DFT results

1. InGaZnO4 (amorphous, low density, 4.75 g/cm³), O atom (bonded to 2 In and 1 Ga; 3.52 Å from the defect) at an O vacancy holding one H (charge -1; as H on metal; the missing O was bonded to 3 In; nearest metals In at 2.0 Å, In at 2.6 Å, In at 2.9 Å, Zn at 3.1 Å and In at 3.6 Å): LAK on r²SCAN geometries (remark: such values missed their lab check; a learned potential made the glass; metals trap two of the electrons, and in HSE06 such forms are almost never as stable as charge +1) quadrupole coupling C_Q of ¹⁷O -4.02 MHz
2. amorphous phase of In-Ga-Zn-O with 3:1:2 cation stoichiometry, O atom (bonded to 3 In and 1 Zn; 2.37 Å from the defect) at interstitial H (charge +1; as a hydroxyl; nearest metals In at 2.6 Å, In at 2.6 Å, In at 2.7 Å, In at 3.1 Å and In at 3.3 Å): LAK on r²SCAN geometries (remark: such values missed their lab check; a learned potential made the glass) quadrupole coupling C_Q of ¹⁷O -2.38 MHz
3. gaseous MgCp(SH), name: (cyclopentadienyl)(sulfanyl)magnesium: ωB97M-V//ωB97X-D3(BJ) (remark: not checked against measurements) vertical ionization energy 8.94 eV, adiabatic ionization energy 8.63 eV, adiabatic electron affinity 0.18 eV, anion vertical detachment energy 0.86 eV
4. bare Ru(0001), C atom (in C4H11OSi; bonded to 3 H and Si, and to Ru of the surface) of reacted SiMe3(OEt) (split into C4H11OSi (on Ru) and CH3 (on Ru)), coverage 0.99 per nm²: r²SCAN ΔSCF on r²SCAN+rVV10 geometries (remark: its lab check passed, but had no case like this; other products may be lower) core-level C 1s binding energy (from the Fermi level, calibrated to one measured line) 283.55 eV